With MACE-MPA-0 (machine-learned potential), we obtain for Hf4WIn3 in #123 (remark: without LO-TO splitting) a highest-frequency Γ mode without LO–TO splitting of 158 cm⁻¹.

With DFT-PBEsol, we obtain for Ca7Sb3O2 in #139 (remark: without LO-TO splitting) a highest-frequency Γ mode without LO–TO splitting of 333 cm⁻¹.

With rVV10, we obtain for C5OsSe5 in #15 (remark: without LO-TO splitting) a highest-frequency Γ mode without LO–TO splitting of 1198 cm⁻¹.

Calculations on YTaGa in P4/nmm with PET-MAD-S 1.6 (machine-learned potential) (remark: without LO-TO splitting) yield a highest-frequency Γ mode without LO–TO splitting of 185 cm⁻¹.

Calculations on UFe4Si4 in #87 with SevenNet-0 (machine-learned potential) (remark: not the ground state; without LO-TO splitting) yield a highest-frequency Γ mode without LO–TO splitting of 454 cm⁻¹.

With DFT-PBEsol, we obtain for SnZn3 in Pm-3m (remark: without LO-TO splitting) a highest-frequency Γ mode without LO–TO splitting of 155 cm⁻¹.

Calculations on Co5Cu3 in R-3m with EAM (force field) (remark: without LO-TO splitting) yield a highest-frequency Γ mode without LO–TO splitting of 307 cm⁻¹.

With DFT-r2SCAN, we obtain for Co3Ga2B2 in #65 (remark: without LO-TO splitting) a highest-frequency Γ mode without LO–TO splitting of 882 cm⁻¹.